DFT results

At the HISS level, an arsenic substitutional on aluminum (As_Al) in α-alumina [R-3c] (total spin moment of 0 μB in the 0 charge state and 1 μB in the -1 charge state) (remark: such barriers missed their lab check, and real ones can be far lower) shows an electron capture barrier E_b (classical, CCD, initial charge state q = 0) of 0.00 eV and a Marcus barrier for electron capture in charge state 0 of 0.01 eV.
According to HSE06, a platinum substitutional on zirconium (Pt_Zr) in monoclinic zirconia (total spin moment of 0 μB in the -2 charge state and 1 μB in the -3 charge state) (remark: one charge is never the lowest (negative U); such barriers missed their lab check, and real ones can be far lower) has an electron capture barrier E_b (classical, CCD, initial charge state q = -2) of 0.25 eV.
At the HSE06 level, a complex of a magnesium substitutional on silicon and a magnesium substitutional on silicon (Mg_Si–Mg_Si) in 4H-silicon carbide (one Si(h) and one Si(k) site, total magnetic moment 2 μB in charge state 0 and 3 μB in charge state -1, metastable configuration for charge 0) (remark: may be a broken-symmetry spin state; the spin is unsure; from an extrapolated curve; such barriers missed their lab check, and real ones can be far lower) shows a ΔE_b for hole capture, q = -1 (classical, from potential energy curves along the configuration coordinate) of 0.13 eV.
At the HISS level, a complex of a nitrogen substitutional on oxygen and an oxygen-site vacancy (N_O–V_O) in β-gallium oxide (first O site 4-coordinate by Ga, mean 2.01 Å, second O site 3-coordinate by Ga, mean 1.87 Å, spin-only moments 0 μB (charge +3) and 1 μB (charge +2)) (remark: a lower electronic state was found; the pair isn't bound at some charges; the host also self-traps holes; such barriers missed their lab check, and real ones can be far lower) shows a ΔE_b for hole capture, q = +2 (classical, from potential energy curves along the configuration coordinate) of 0.34 eV.
According to DD-r2SCAN, a complex of a sulfur substitutional on oxygen and the hydrogen interstitial (S_O–H_i) in monoclinic hafnium oxide (oxygen site having 3 hafnium neighbours, mean distance 2.08 Å, excess of spin-up over spin-down worth 1 μB at charge +2 and 0 μB at charge +1) (remark: it has rearranged away from the named sites; one charge is never the lowest (negative U); such barriers missed their lab check, and real ones can be far lower) has an electron capture barrier E_b (classical, CCD, initial charge state q = +2) of 1.53 eV and a Marcus barrier for electron capture in charge state +2 of 2.27 eV.
At the r²SCAN level, a palladium substitutional on aluminum (Pd_Al) in wurtzite aluminum nitride [P63mc] (total spin moment of 1 μB in the -2 charge state and 0 μB in the -3 charge state) (remark: the carrier changes its orbital on the way; such barriers missed their lab check, and real ones can be far lower) shows an electron capture barrier E_b (classical, CCD, initial charge state q = -2) of 0.03 eV and a Marcus barrier for electron capture in charge state -2 of 0.03 eV.
At the HSE06 level, an yttrium substitutional on germanium (Y_Ge) in α-quartz germanium dioxide (total spin moment of 1 μB in the 0 charge state and 0 μB in the -1 charge state) (remark: the same atoms are lower as another defect; the carrier changes its orbital on the way; one vibration describes it poorly; such barriers missed their lab check, and real ones can be far lower) shows an electron capture barrier E_b (classical, CCD, initial charge state q = 0) of 1.06 eV, a Marcus barrier for electron capture in charge state 0 of 0.88 eV and a Marcus barrier for hole capture in charge state -1 of 0.01 eV.
According to HSE06, a complex of a fluorine substitutional on oxygen and an indium-site vacancy (F_O–V_In) in bixbyite indium oxide [Ia-3] (indium site having 6 oxygen neighbours, mean distance 2.19 Å, excess of spin-up over spin-down worth 1 μB at charge -1 and 0 μB at charge -2) (remark: one charge is never the lowest (negative U); the host also self-traps holes; from an extrapolated curve; such barriers missed their lab check, and real ones can be far lower) has a ΔE_b for hole capture, q = -2 (classical, from potential energy curves along the configuration coordinate) of 0.21 eV.
At the HISS level, an aluminum substitutional on zirconium (Al_Zr) in ordered Hf0.5Zr0.5O2 [Pc] (total spin moment of 2 μB in the +1 charge state and 1 μB in the 0 charge state) (remark: the same atoms are lower as another defect; the host also self-traps holes; such barriers missed their lab check, and real ones can be far lower) shows a ΔE_b for hole capture, q = 0 (classical, from potential energy curves along the configuration coordinate) of 0.02 eV and a Marcus barrier for hole capture in charge state 0 of 0.02 eV.
According to r²SCAN, a complex of a phosphorus substitutional on silicon and the hydrogen interstitial (P_Si–H_i) in alpha-quartz silica (net spin moment: 1 μB for charge +1, 0 μB for charge 0, metastable defect configuration for charge +1) (remark: one charge is never the lowest (negative U); one vibration describes it poorly; from an extrapolated curve; such barriers missed their lab check, and real ones can be far lower) has a ΔE_b for hole capture, q = 0 (classical, from potential energy curves along the configuration coordinate) of 0.11 eV and a Marcus barrier for hole capture in charge state 0 of 0.15 eV.
According to HISS, Zn on Ti's site in rutile TiO2 [P42/mnm] (net spin 0 μB at charge 0 and 1 μB at charge -1, in a metastable form at charge -1) (remark: one charge is never the lowest (negative U); the carrier changes its orbital on the way; depends on the cell's size; the host also self-traps holes; from an extrapolated curve; such barriers missed their lab check, and real ones can be far lower) has a ΔE_b for hole capture, q = -1 (classical, from potential energy curves along the configuration coordinate) of 1.13 eV.
At the HISS level, a nitrogen substitutional on oxygen (N_O) in tetragonal rutile tin dioxide (total spin moment of 2 μB in the +3 charge state and 1 μB in the +2 charge state) (remark: it has rearranged away from the named sites; one charge is never the lowest (negative U); such barriers missed their lab check, and real ones can be far lower) shows an electron capture barrier E_b (classical, CCD, initial charge state q = +3) of 0.13 eV, a Marcus barrier for electron capture in charge state +3 of 0.14 eV, a ΔE_b for hole capture, q = +2 (classical, from potential energy curves along the configuration coordinate) of 0.02 eV and a Marcus barrier for hole capture in charge state +2 of 0.02 eV.
According to HSE06, a rhodium substitutional on titanium (Rh_Ti) in antiferrodistortive strontium titanate (total spin moment of 3 μB in the +2 charge state and 2 μB in the +1 charge state) (remark: depends on the cell's size; may include a distortion of the host itself; from an extrapolated curve; such barriers missed their lab check, and real ones can be far lower) has an electron capture barrier E_b (classical, CCD, initial charge state q = +2) of 1.27 eV.